First-principles data

crystal & symmetry & system & measured & theory & remark & result \\
\hline
Ti$_{2}$Co$_{3}$Sn$_{2}$ & R3m & - & - & r²SCAN & - & shear modulus 72 GPa; Young's modulus 186 GPa \\
SmNiB$_{4}$ & I4/mmm & - & - & r²SCAN & 4f moments left out & net moment 0.0 μB per atom \\
In2TiS5 & C2/m & - & - & r2SCAN+rVV10 & - & density 4.13 g/cm³; energy above competing phases 75 meV/atom; cohesive energy 4.17 eV/atom \\
Be$_{2}$B$_{2}$O$_{5}$ & Cm & - & - & r²SCAN & - & energy of formation -2.7 eV per atom \\
ZnCoS$_{2}$ & P$\bar{4}$m2 & - & - & r²SCAN & - & largest atomic moment 2.27 μB; magnetisation 0.00 T; lead of parallel spins over the best other order -128 meV per magnetic atom \\
tungsten trioxide & Pc & - & optical gap = 3.05 eV (ε, single crystal, slightly reduced WO3-x, insulating phase below about 250 K) & HSE06 & - & calculated band gap 3.6 eV \\
CrTi$_{2}$V$_{2}$O$_{8}$ & P1 & - & - & r2SCAN+U & - & volume 10 Å³ per atom \\
silver & Cmcm & - & - & r²SCAN & - & energy of formation 0.0 eV per atom \\
NbO2 & I41/amd & (103) surface & - & r²SCAN & - & work function 2.8 eV \\
CaTaB$_{4}$ & P6/mmm & - & - & r²SCAN & - & shear modulus 197 GPa; Young's modulus 445 GPa \\
LiN3 & C2/m & - & - & r²SCAN & - & net moment 0.0 μB per atom \\
Li$_{4}$Cu$_{3}$ & P6/mmm & spin-orbit: if heavy & - & r2SCAN with the coupling to phonons & - & Sommerfeld coefficient γ in r2SCAN, with any correction for spin-orbit coupling 7.23 mJ/(mol K²) \\
CdZn$_{3}$Sb$_{8}$O$_{16}$ & P222 & - & - & r²SCAN & - & energy of formation -1.4 eV per atom \\
CuTaO3 & C2/m & - & - & r2SCAN+U & - & density 7.06 g/cm³ \\
BaBi3O4SeI & C2/m & - & - & r²SCAN & - & net moment 0.0 μB per atom \\
Tb$_{3}$PSe$_{2}$ & Immm & - & - & r²SCAN & - & volume 24 Å³ per atom \\